Simulation summary

alpha-quartz silica by rigid-ion Morse (force field) -> ΔE (vs. C2 phase) -206.4 meV per atom
BAlN2 [P3m1] by DFT (PBE) (remark: doubtful: it includes the strain energy of another functional's geometry) -> ΔE (vs. C2 phase) 129.9 meV per atom
cubic ordered Hf0.5Ti0.5 [Pm-3m] by TPSS (remark: doubtful: it includes the strain energy of another functional's geometry) -> ΔE (vs. C2 phase) 113.3 meV per atom
rhombohedral ordered Mg0.5Zn0.5O [R-3m] by SevenNet-l3i5 (machine-learned potential) -> ΔE (vs. C2 phase) 19.51 meV per atom